gas-phase dissociation SiMe2I → SiMe2 + I by PBE0-D3(BJ)//ωB97X-D3(BJ) (remark: not checked against measurements) => bond dissociation energy at 0 K 2.60 eV
reaction ZrH3Cl(g) → ZrH3(g) + Cl(g) by PBE0-D3(BJ)//ωB97X-D3(BJ) (remark: not checked against measurements) => bond dissociation energy at 0 K 5.23 eV